Simulation summary

crystal & case & method & remark & energy referenced to the polar Pca21 film [meV per formula unit] \\
\hline
orthorhombic antipolar ZrO$_{2}$ (space group No. 61, Pbca) containing lanthanum on 12.5% of its cation sites and charge-balancing oxygen vacancies on 3.12% of its O sites & in-plane lattice fixed to the polar phase's (111) plane at 0% biaxial strain, most stable orientation of this phase, one Zr$_{28}$La$_{4}$O$_{62}$ special quasirandom structure & PBEsol & not checked against measurements; the polar phase is strongly distorted & 3.2 \\
Hf$_{0.5}$Zr$_{0.5}$O$_{2}$, tetragonal, S.G. P42/nmc, N on 3.12% of anion sites, compensating O vacancies on 1.56% of O sites & in-plane lattice fixed to the polar phase's (001) plane at 0% biaxial strain, most stable orientation of this phase, one Hf$_{16}$Zr$_{16}$O$_{61}$N$_{2}$ special quasirandom structure & r2SCAN+rVV10 & this method missed its lab check & 35.0 \\
beryllium-doped tetragonal ZrO$_{2}$ (space group P42/nmc) with Be on 3.12% of its cation sites and compensating vacancies on 1.56% of its O sites & in-plane lattice fixed to the polar phase's (001) plane at -2% biaxial strain, most stable orientation of this phase, one Zr$_{31}$BeO$_{63}$ special quasirandom structure & HSE06 on r2SCAN+rVV10 geometries & the same calculation in r2SCAN+rVV10 missed its lab check & -14.1 \\
monoclinic (P21/c) ZrO2 with Nd on 6.25% of the cation sites and compensating vacancies on 1.56% of the O sites & clamped to the polar phase's (001) plane at -2% biaxial strain, in its own lowest orientation, one quasi-random Zr30Nd2O63 cell & LDA & not checked against measurements & -5.5 \\
antipolar orthorhombic (Pbca) Hf0.5Zr0.5O2 with Zn on 3.12% of the cation sites and compensating vacancies on 1.56% of the O sites & clamped to the polar phase's (111) plane at -2% biaxial strain, in its own lowest orientation, one quasi-random Zr16Hf15ZnO63 cell & PBEsol & not checked against measurements & -16.9 \\
Hf$_{0.5}$Zr$_{0.5}$O$_{2}$, o-phase, Pbca, antipolar & in-plane lattice fixed to the polar phase's (011) plane at -2% biaxial strain, most stable orientation of this phase, one Hf$_{16}$Zr$_{16}$O$_{64}$ special quasirandom structure & PBEsol & not checked against measurements & -16.9 \\
tetragonal (P42/nmc) ZrO2 with La on 6.25% of the cation sites and compensating vacancies on 1.56% of the O sites & clamped to the polar phase's (111) plane at -1% biaxial strain, in its own lowest orientation, one quasi-random Zr30La2O63 cell & PBEsol & the same calculation in r2SCAN+rVV10 missed its lab check & -7.6 \\
vacancy-compensated Ba-doped Pca2₁ Hf$_{0.5}$Zr$_{0.5}$O$_{2}$, Ba on 3.12% of cation sites and vacancies on 1.56% of O sites & in-plane lattice fixed to the polar phase's (111) plane at -2% biaxial strain, most stable orientation of this phase, one Zr$_{16}$Hf$_{15}$BaO$_{63}$ special quasirandom structure & HSE06 on r2SCAN+rVV10 geometries & not checked against measurements & 0.0 \\
vacancy-compensated Y-doped Pca2₁ HfO$_{2}$, Y on 12.5% of cation sites and vacancies on 3.12% of O sites & in-plane lattice fixed to the polar phase's (001) plane at -2% biaxial strain, most stable orientation of this phase, one Hf$_{28}$Y$_{4}$O$_{62}$ special quasirandom structure & PBEsol & not checked against measurements & -23.8 \\
orthorhombic antipolar ZrO$_{2}$ (space group No. 61, Pbca) containing lutetium on 6.25% of its cation sites and charge-balancing oxygen vacancies on 1.56% of its O sites & in-plane lattice fixed to the polar phase's (111) plane at -2% biaxial strain, most stable orientation of this phase, one Zr$_{30}$Lu$_{2}$O$_{63}$ special quasirandom structure & PBEsol & not checked against measurements & -9.3 \\
antipolar orthorhombic (Pbca) Hf0.5Zr0.5O2 with Y on 12.5% of the cation sites and compensating vacancies on 3.12% of the O sites & clamped to the polar phase's (001) plane at -2% biaxial strain, in its own lowest orientation, one quasi-random Hf14Zr14Y4O62 cell & r2SCAN+rVV10 & not checked against measurements & -33.9 \\
o-ZrO$_{2}$ (Pca2₁, polar) with 1.56% of O sites vacant and uncompensated & Zr$_{32}$O$_{63}$ supercell in its lowest-energy orientation, clamped to the +2% biaxially strained (111) plane of the polar phase & LDA & not checked against measurements & 0.0 \\
orthorhombic antipolar HfO$_{2}$ (space group No. 61, Pbca) containing scandium on 6.25% of its cation sites and charge-balancing oxygen vacancies on 1.56% of its O sites & in-plane lattice fixed to the polar phase's (111) plane at -1% biaxial strain, most stable orientation of this phase, one Hf$_{30}$Sc$_{2}$O$_{63}$ special quasirandom structure & r2SCAN & not checked against measurements & -16.6 \\
antipolar orthorhombic Pbca Hf$_{0.5}$Zr$_{0.5}$O$_{2}$ with cation fractions of 6.25% aluminum and 6.25% tantalum & in-plane lattice fixed to the polar phase's (001) plane at -2% biaxial strain, most stable orientation of this phase, one Hf$_{14}$Zr$_{14}$Al$_{2}$Ta$_{2}$O$_{64}$ special quasirandom structure & r2SCAN & not checked against measurements & -3.4 \\
monoclinic Hf$_{0.5}$Zr$_{0.5}$O$_{2}$ (P21/c) alloyed with Y and Ta at 6.25% and 6.25% of the metal sites, respectively & in-plane lattice fixed to the polar phase's (001) plane at -2% biaxial strain, most stable orientation of this phase, one Hf$_{14}$Zr$_{14}$Y$_{2}$Ta$_{2}$O$_{64}$ special quasirandom structure & PBEsol & not checked against measurements & -39.3 \\
vacancy-compensated Ba-doped Pca2₁ HfO$_{2}$, Ba on 6.25% of cation sites and vacancies on 3.12% of O sites & in-plane lattice fixed to the polar phase's (001) plane at +2% biaxial strain, most stable orientation of this phase, one Hf$_{30}$Ba$_{2}$O$_{62}$ special quasirandom structure & r2SCAN+rVV10 & not checked against measurements & -19.5 \\
ZrO$_{2}$ with the monoclinic P21/c structure, N incorporated on 3.12% of anion sites, O-site vacancies (1.56%) providing charge compensation & Zr$_{32}$O$_{61}$N$_{2}$ supercell in its lowest-energy orientation, clamped to the -2% biaxially strained (111) plane of the polar phase & r2SCAN & not checked against measurements; the monoclinic phase is strongly distorted & -5.7 \\
gallium-doped tetragonal ZrO$_{2}$ (space group P42/nmc) with Ga on 6.25% of its cation sites and compensating vacancies on 1.56% of its O sites & in-plane lattice fixed to the polar phase's (001) plane at -2% biaxial strain, most stable orientation of this phase, one Zr$_{30}$Ga$_{2}$O$_{63}$ special quasirandom structure & HSE06 on r2SCAN+rVV10 geometries & the same calculation in r2SCAN+rVV10 missed its lab check & -8.6 \\
vacancy-compensated Al-doped Pca2₁ HfO$_{2}$, Al on 12.5% of cation sites and vacancies on 3.12% of O sites & in-plane lattice fixed to the polar phase's (111) plane at -2% biaxial strain, most stable orientation of this phase, one Hf$_{28}$Al$_{4}$O$_{62}$ special quasirandom structure & LDA & not checked against measurements; a more distorted form of the stress-free polar phase is lower & 0.0 \\
orthorhombic antipolar HfO$_{2}$ (space group No. 61, Pbca) containing yttrium on 6.25% of its cation sites and charge-balancing oxygen vacancies on 1.56% of its O sites & in-plane lattice fixed to the polar phase's (111) plane at -3% biaxial strain, most stable orientation of this phase, one Hf$_{30}$Y$_{2}$O$_{63}$ special quasirandom structure & r2SCAN+rVV10 & not checked against measurements & -17.2 \\
antipolar orthorhombic (Pbca) Hf0.5Zr0.5O2 with Sr on 3.12% of the cation sites and compensating vacancies on 1.56% of the O sites & clamped to the polar phase's (001) plane at +2% biaxial strain, in its own lowest orientation, one quasi-random Zr16Hf15SrO63 cell & LDA & not checked against measurements & -28.6 \\
polar orthorhombic (Pca21) Hf$_{0.5}$Zr$_{0.5}$O$_{2}$ with Ce on 12.5% of the cation sites & in-plane lattice fixed to the polar phase's (001) plane at +2% biaxial strain, most stable orientation of this phase, one Hf$_{14}$Zr$_{14}$Ce$_{4}$O$_{64}$ special quasirandom structure & r2SCAN+rVV10 & not checked against measurements & -12.7 \\
tetragonal (P42/nmc) Hf0.5Zr0.5O2 with La on 12.5% of the cation sites and compensating vacancies on 3.12% of the O sites & clamped to the polar phase's (111) plane at +2% biaxial strain, in its own lowest orientation, one quasi-random Hf14Zr14La4O62 cell & HSE06 on r2SCAN+rVV10 geometries & the same calculation in r2SCAN+rVV10 missed its lab check; the polar phase is strongly distorted; the tetragonal cell is distorted, and is tetragonal only on average & -36.6 \\